quaternary Heusler MnCoNiSn [F-43m] / r²SCAN, at 300 K with vibrations / phonon-corrected volume V at 300 K from the r2SCAN meta-GGA: 13.91 Å^3/atom